According to rSCAN, RuIrScAs2 (F222) has a density of states within about 0.4 eV of the Fermi level of 0.440 states/eV per atom. According to r²SCAN+rVV10, a neutral Ag vacancy in Ni4AgAl5 (P4/mmm) (40-atom cell) has a density of states within about 0.4 eV of the Fermi level of 0.362 states/eV per atom. At the HSE06 level, a neutral Ru interstitial in Zr2RuGe2 (P4/mbm) (30-atom cell) shows a density of states within about 0.4 eV of the Fermi level of 0.290 states/eV per atom. At the SOGGA level, a Bi_Ge center (site 3 of 3) in Cu3PtSr2Ge4 (C222) (substitution level 1/12) shows a density of states within about 0.4 eV of the Fermi level of 0.430 states/eV per atom. According to HSE06, a v_Mg^{0} center in InMg2N (R-3m) (supercell of 28 atoms) (remark: doubtful) has a density of states within about 0.4 eV of the Fermi level of 0.202 states/eV per atom. At the r²SCAN+SOC level, an Al_Ge center (next to 4 Mo and 2 Ni) in MoNi2Ge3 (Pmc21) (substitution level 1/12) shows a density of states within about 0.4 eV of the Fermi level of 0.312 states/eV per atom. According to SOGGA, Pd substituting for Rh (next to 12 Rh) in YRh7 (Fm-3m) (1 in 28) has a density of states within about 0.4 eV of the Fermi level of 1.004 states/eV per atom. According to MS-PBEl, an Al_i^{0} center in Al5Mn (P21/m) (supercell of 36 atoms) has a density of states within about 0.4 eV of the Fermi level of 0.412 states/eV per atom. According to MS1, Al3FeSi2 (I4cm) has a density of states within about 0.4 eV of the Fermi level of 0.233 states/eV per atom. At the PBEsol level, CrPt2 (Fmmm) (remark: doubtful: it relaxed to a cell whose proportions differ from the given one's by over 8%) shows a density of states within about 0.4 eV of the Fermi level of 0.728 states/eV per atom and a largest spin moment on one atom of 2.057 μB. According to LDA, alpha-MoB2 has a density of states within about 0.4 eV of the Fermi level of 0.488 states/eV per atom. At the HSE06 level, Mn substituting for Mg in D019 Mg3Y (P63/mmc) (1 in 18) shows a density of states within about 0.4 eV of the Fermi level of 0.608 states/eV per atom, a spin polarisation near the Fermi level of 0.06 %, a net spin moment of the cell of 3.743 μB and a largest spin moment on one atom of 4.714 μB. At the PBEsol level, a vanadium substitutional on Ti in MoSi2-type PdTi2 (I4/mmm) (substitution level 1/18) shows a density of states within about 0.4 eV of the Fermi level of 0.820 states/eV per atom. At the HSE06 level, Cu2Ca3O5 (Immm) shows a density of states within about 0.4 eV of the Fermi level of 0.153 states/eV per atom. According to r²SCAN, a v_Zr^{0} center in PtIr3Zr2Si4 (P-4m2) (supercell of 30 atoms) has a density of states within about 0.4 eV of the Fermi level of 0.400 states/eV per atom. According to HSE06, CoZn5Ti6N2 (Cm) (two solute atoms near each other) has a density of states within about 0.4 eV of the Fermi level of 0.501 states/eV per atom. At the r²SCAN level, Sn substituting for Pt in WPt2 (Immm) (1 in 18) shows a density of states within about 0.4 eV of the Fermi level of 0.528 states/eV per atom. According to r²SCAN, MnBa2N4 (Fmmm) (remark: doubtful: two programs disagree under PBEsol) has a density of states within about 0.4 eV of the Fermi level of 0.558 states/eV per atom, a spin polarisation near the Fermi level of -98.23 % and a largest spin moment on one atom of 2.714 μB. At the PBEsol level, ordered W0.5Mo1.5N (P-4m2) shows a density of states within about 0.4 eV of the Fermi level of 0.586 states/eV per atom. According to r²SCAN, Nb2Ta4HfC7 (P-1) has a density of states within about 0.4 eV of the Fermi level of 0.286 states/eV per atom. At the HSE06 level, an Y_Zr center in rock-salt ZrN (Fm-3m) (substitution level 1/16) shows a density of states within about 0.4 eV of the Fermi level of 0.269 states/eV per atom. According to LDA, a Cl_O center (next to 1 Ru) in layered perovskite RuSr2O4 (substitution level 1/20) has a density of states within about 0.4 eV of the Fermi level of 0.477 states/eV per atom. At the rVV10 level, In substituting for Ta in 3R-TaSe2 (R3m) (8.33% In) (remark: doubtful: the cells may differ in a second way, such as a distortion that only some of them made, so their differences needn't come from the stated change) shows a density of states within about 0.4 eV of the Fermi level of 0.588 states/eV per atom. According to HSE06, BiPt8PdSc2 (I4/mmm) (middle dopant pair) has a density of states within about 0.4 eV of the Fermi level of 0.401 states/eV per atom. According to SG4, Ru6TaHf5 (Immm) has a density of states within about 0.4 eV of the Fermi level of 0.492 states/eV per atom. According to r²SCAN, B substituting for C in Ge5Si2C (Cmm2) (1 in 4) (remark: doubtful) has a density of states within about 0.4 eV of the Fermi level of 0.195 states/eV per atom. According to optPBE-vdW, a Ru_Rh center (11-fold site) in Rh6ScP4 (P-6) (substitution level 1/18) has a density of states within about 0.4 eV of the Fermi level of 0.479 states/eV per atom. According to HSE06, a Nb_V center in V2NAs (P63/mmc) (substitution level 1/16) has a density of states within about 0.4 eV of the Fermi level of 0.578 states/eV per atom. According to HSE06, In2Al2SeS3 (Cm) has a density of states within about 0.4 eV of the Fermi level of 0.039 states/eV per atom. At the SOGGA level, Pd8Sc (C2/m) shows a density of states within about 0.4 eV of the Fermi level of 1.001 states/eV per atom. According to PBEsol, a Ti_Ni center in awaruite (FeNi3) (substitution level 1/24) (remark: doubtful) has a density of states within about 0.4 eV of the Fermi level of 0.899 states/eV per atom, a spin polarisation near the Fermi level of -55.99 %, a net spin moment of the cell of 35.49 μB and a largest spin moment on one atom of 2.861 μB. At the PBEsol level, a v_Ni^{0} center (site 1 of 3) in Ni5O8 (C2/m) (supercell of 26 atoms) (remark: not the ground state; doubtful: the moment doesn't fit the electron count, so bands are partly filled on this k-mesh) shows a density of states within about 0.4 eV of the Fermi level of 0.668 states/eV per atom, a spin polarisation near the Fermi level of -18.75 %, a net spin moment of the cell of 6.253 μB and a largest spin moment on one atom of 0.935 μB.